* silver titanate (space group C2/m): r²SCAN with independent particles and HSE06's gap independent-particle electronic dielectric constant 5.95, polarization-dependent absorption edge shift 0.16 eV, maximum theoretical power conversion efficiency (PCE) of a solar absorber layer 500 nm thick 9.7 %, α at λ = 589 nm 0.00 per μm
* Pd5InP (space group P4/mmm): GGA-PBEsol electrical resistivity at 300 K 11 μΩ cm